1T-titanium(IV) selenide, atomically thin sheet, 1L by SevenNet-0 (machine-learned potential) (remark: doubtful: it includes the strain energy of another functional's geometry) => formation energy per atom -1.14 eV per atom
PbCdSeTe (R3m, #160), (11-20) surface plane, 6.4 Å thick layer by GGA-PBE => calculated direct band gap 1.839 eV
B2 cobalt monoaluminide, (110) surface plane, 18.1 Å thick layer by GGA-PBE => surface energy 2.12 J/m2
strontium zinc aluminum silicide SrZnAlSi2 (P3m1, #156), (11-20) surface plane, 8.3 Å thick layer by GGA-PBE => mean nearest-neighbor separation 2.608 angstrom, vertical distance between the film's topmost and bottommost nuclei 6.493 angstrom, shortest interatomic distance d_min 2.440 angstrom
MgCdTe2 (R3m), (11-20) surface, 7.0 Å film by DFT-LDA (remark: doubtful: it includes the strain energy of another functional's geometry) => surface energy 0.45 J/m2
hafnium(IV) silicate (F-43m, #216), gallium substitutional on silicon, site fraction 1/4 by GGA-PBE => ΔE_sub 5.65 eV
FeNi3B2 (Fmm2), (110) surface, 5.4 Å film by DFT-LDA (remark: not the ground state) => electronic density of states near the Fermi level (within about 0.2 eV) 0.878 states/eV per atom, spin polarization P close to the Fermi level -51.13 %, largest local magnetic moment (spin contribution) 2.715 μ_B
As2Te3, S substituting for As (3-fold site) in a sheet, 12.5% S by optB86b-vdW (remark: doubtful) => workfunction 4.66 eV
SnPbSSe (R3m), neutral Sn-on-Pb antisite, 28-atom cell, from the pure elements by PET-OMAD-S (machine-learned potential) => E_form 0.18 eV
TiSSe, atomically thin sheet by GGA-PBE (remark: doubtful) => workfunction 5.40 eV
Nb3V3As2 (R32) by GGA-PBEsol => calculated bandgap energy 0.00 eV
layered hexagonal AlN (P63/mmc), (10-10) surface, 17.2 Å film by PBE0@PBE => calculated bandgap energy 3.74 eV; vs experiment: bulk AlN (wurtzite, P63mc): band gap = 6.2 eV (300 K, direct)